Crystal & Symmetry & Method & Result \\
\hline
1T-vanadium diselenide & - & SCAN & density of states within about 0.2 eV of the Fermi energy 0.502 states/eV per atom; average v_F 1.847 10⁵ m/s; degree of spin polarisation around E_F 84.09 %; maximum local spin moment 1.350 Bohr magnetons \\
Ti3W2Ru & P4/mmm, tetragonal & r²SCAN & density 11.03 g/cm^3; nearest-neighbor distance averaged over all atoms 2.694 Å; lattice constant a 3.102 Å; cell length c 9.585 Å; average Ti-site bond length (8 nearest neighbors) 2.714 Å \\